First-principles data

formula; symmetry; case; method; result
Ti₃SnO₈; C222; -; r²SCAN; "density ρ 4.470 g/cm³; average nearest-neighbor distance ⟨d_NN⟩ 1.945 angstrom; a-axis lattice constant 5.405 angstrom; unit cell dimension b 9.921 angstrom; cell length c 5.408 angstrom; average distance between Ti and its 6 nearest neighbours 1.966 angstrom"
VFeCoGa; F4̄3m; biaxial ε_∥ = -0.8%, (001) plane; r²SCAN; "density ρ 8.463 g/cm³; average nearest-neighbor distance ⟨d_NN⟩ 2.467 angstrom; minimum first-shell coordination distance d_min of Ga 2.467 angstrom; d_max from Ga to its first coordination shell 2.467 angstrom; lattice strain Δd/d_0 of the (001) planes 1.071 %"
Mg₂CdPt₃Zn₂; Immm; -; r²SCAN; "density ρ 11.70 g/cm³; average nearest-neighbor distance ⟨d_NN⟩ 2.699 angstrom; a-axis lattice constant 3.776 angstrom; unit cell dimension b 4.081 angstrom; cell length c 16.16 angstrom; average distance from the Pt site to its 12 nearest neighbors 2.824 angstrom"
K₂PtP₂; Cmcm; -; r²SCAN; "density ρ 4.210 g/cm³; average nearest-neighbor distance ⟨d_NN⟩ 2.670 angstrom; a-axis lattice constant 6.298 angstrom; unit cell dimension b 13.98 angstrom; cell length c 6.007 angstrom; average distance from the K site to its first coordination shell 3.540 angstrom"